First-principles data

Q: What does SCAN give for Al3 Pt1 Ru2 (P4/mmm) (at a pressure of 10 GPa)?
A: The density of states within about 0.2 eV of the Fermi level is 0.423 states/eV per atom.

Q: What does r²SCAN give for Au1 In1 Pd1 (I4mm) (-0.75% [001] uniaxial strain)?
A: The density of states within about 0.2 eV of the Fermi level is 0.338 states/eV per atom, the mean Fermi velocity is 11.04 10⁵ m/s, the energy relative to the unstrained cell is 0.190 meV/atom and the uniaxial stress, positive in tension is -0.559 GPa.

Q: What does rSCAN give for C1 Te2 (Pbcn) (at a pressure of 0.5 GPa)?
A: The hole mass (harmonic mean over directions) is 0.319 m_e.

Task: estimate the GGA-PBEsol result for Ag1 Cu4 Ga1 (Cmmm).
Answer: density of states within about 0.2 eV of the Fermi level 0.298 states/eV per atom

Task: estimate the HSE result for Hg1 S2 Sn1 (P3m1).
Answer: calculated band gap 0.56 eV

Task: estimate the vdW-DF3-opt2 result for Pb2 S1 Te1 (Pmc21) (remark: doubtful: it relaxed to a cell whose proportions differ from the given one's by over 8%).
Answer: volume 36.7 Å³ per atom

Q: What does vdW-DF give for Au1 Cd1 K1 S2 (P2/c) (+1% [100] uniaxial strain)?
A: The mean electron effective mass is 0.45 electron masses.

Q: What does GW (G0W0@r2SCAN) give for Hf3 O18 Y4 Zr3 (Cm) (at a pressure of 7.5 GPa)?
A: The calculated smallest direct gap is 4.454 eV.

Task: estimate the M06-SX result for LiZrRhSn (F-43m).
Answer: calculated smallest direct gap 2.513 eV

Q: What does r²SCAN give for Pd5 Pt1 (P-62m) (lattice fixed to that of Pd5Ni)?
A: The elastic constant C33 is 352.8 GPa, the elastic constant C44 is 35.57 GPa, the Poisson's ratio (Hill average) is 0.417, the longitudinal speed of sound in a polycrystal is 4.645 km/s, the transverse speed of sound in a polycrystal is 1.753 km/s and the elastic Debye temperature is 243.2 K.

Q: What does MS0 give for Au4 Pt1 (Immm)?
A: The calculated band gap is 0.00 eV.

Q: What does HISS give for Ga2 Pb1 Se2 Te2 (Cccm) (lattice fixed to that of BaGa2Se2Te2)?
A: The calculated smallest direct gap is 2.227 eV.